Computed values

| Formula | Symmetry | System | Method | Remark | Formation energy [eV] |
|---|---|---|---|---|---|
| Hf5ZrN6 | R32 | neutral N interstitial, 48-atom cell, from the pure elements | HSE | doubtful: it includes the strain energy of another functional's geometry | 2.99 |
| Ir3Ru3W2 | Pm | neutral vacant iridium site (VIr) (site 2 of 3), 32-atom supercell, elemental reference states | SOGGA11 | doubtful: it includes the strain energy of another functional's geometry | 3.11 |
| Sn2Ni3Sc2 | R3m | neutral vacant nickel site (VNi) (8-fold site), 28-atom supercell, elemental reference states | LDA | doubtful: it includes the strain energy of another functional's geometry | 1.16 |
| CoLa2Si | R3m | neutral vacant silicon site (VSi), 28-atom supercell, elemental reference states | HSE | doubtful: it includes the strain energy of another functional's geometry | 2.87 |